First-principles data

formula & space group & system & theory & remark & result \\
\hline
reaction Mo(N(CH3)2)N* → MoN* + N(CH3)2* on Mo/N-terminated β-Mo2N(001) & - & - & harmonic transition-state theory on rev-vdW-DF2 & this method missed its lab check on barriers & 200 °C forward rate constant, log10(k/s⁻¹) 0.6; 300 °C forward rate constant, log10(k/s⁻¹) 2.7; 400 °C forward rate constant, log10(k/s⁻¹) 4.3; log10 of the site-normalized backward rate constant in s⁻¹ at unit coverages, 300 °C 9.5 \\
amorphous gallium zinc oxide with an atomic Ga:Zn ratio of 1:5 & - & Ga atom (bonded to 4 O; 2.92 Å from the defect) at interstitial H (charge -1; as H on metal; nearest metals Zn at 1.6 Å, Zn at 1.8 Å, Zn at 2.6 Å, Ga at 2.9 Å and Zn at 3.2 Å) & r²SCAN & not checked against measurements; a learned potential made the glass; usually not the lowest form at this charge; without the cell's charged background, about 0.2 eV higher per unit of positive charge; with the core hole its sign may differ & initial-state contribution to the Ga 1s binding energy shift from the average over Ga atoms in the defect-free film -0.08 eV; initial-state contribution to the Ga 1s binding energy shift, referenced to the same atom with no defect present -0.10 eV \\
uncovered (111) face of aluminum & - & Cl atom (bonded to Al of the surface) of the adsorbed product of the step MoOCl4 → MoOCl3* + Cl*, areal coverage of 0.91 per square nanometer & r²SCAN ΔSCF on r²SCAN+rVV10 geometries & its lab check passed, but had no case like this; the product may have lower forms & Cl 2p3/2 BE (vs. E$_F$, one-point calibration to experiment) 197.93 eV \\
bixbyite In$_2$O$_3$ & Ia$\bar{3}$ & N in an interstitial position, charge +1, spin 1, about C1 symmetry, nucleus: In with 6 O at 2.09 to 2.36 Å and 1 N at 2.33 Å, 2.33 Å from the atom with the most spin & HSE & the isotropic part lacks core polarization & smallest-magnitude principal value of the ¹¹⁵In hyperfine tensor -23.9 MHz; ¹¹⁵In A-tensor principal component (middle in magnitude) -33.9 MHz; ¹¹⁵In HFC tensor principal value of greatest magnitude -36.1 MHz \\
the gas-phase dissociation TeMe(NCO)⁺ → TeMe⁺ + NCO & - & - & ωB97M-V//ωB97X-D3(BJ) & not checked against measurements & fragmentation energy at 0 K 2.70 eV \\
Al$_{0.25}$Ga$_{0.75}$N grown pseudomorphically on GaN(0001) & - & Ga atom (bonded to 1 H at 1.84 Å and 4 N at 1.98 to 2.04 Å; bonded to the added H; 4.2 Å into the Al0.25Ga0.75N from the interface at the Ga face (0001) of GaN) (the lower in binding energy of 2 such) at interstitial H (charge -1; 4.8 Å into the Al0.25Ga0.75N from the interface at the Ga face (0001) of GaN) in a stack & r²SCAN ΔSCF on HSE06 geometries & atoms' shifts narrowly missed their lab check; one small model of the interface; the alloy is an ordered stand-in; includes this model's interface dipole & Ga 2p binding energy shift referenced to the average in the interior of defect-free GaN -0.58 eV \\
β-Si3N4(0001) with 6.0 NH2 and 6.0 NH per nm² & - & Cl atom (in Cl4Si2; bonded to Si; Cl-Si 2.17 Å) of the adsorbed product of the step N-H* + N-Si(SiCl3)Cl2* → (N)2Si(SiCl3)Cl* + HCl (earlier: Si2Cl6 binds at N-H and loses Cl as HCl; SiCl3 = trichlorosilyl), coverage 0.67 per nm² & HSE06 ΔSCF on r²SCAN+rVV10 geometries & not checked against measurements; the product may have lower forms & Cl 2p3/2 binding energy shift relative to Cl bonded to Si in gas-phase Si$_2$Cl$_6$ -4.32 eV \\
one added water molecule (whole or as two hydroxyls) in amorphous InGaZnO4 of low density (4.75 g/cm³) & - & at a site beside a void where it rests at charge 0 as two hydroxyls, with O bonded to Zn at 2.03 Å, Zn at 2.07 Å, In at 2.20 Å, and O bonded to Zn at 1.95 Å, In at 2.19 Å, Fermi level at the conduction band minimum, against water vapour & DD-PBE0 & a learned potential made the glass; not checked against measurements, and a related check on crystals missed; without dispersion; one site in one model; includes a lasting rearrangement of the glass & charged-state formation energy (q = 0) -1.44 eV \\